Simulation summary

formula	space group	theory	volume [Å^3/atom]
TiAl4	I4/m	DFT (LDA)	15.5
C2H2N2O	Pnma	PBEsol+D4	11.0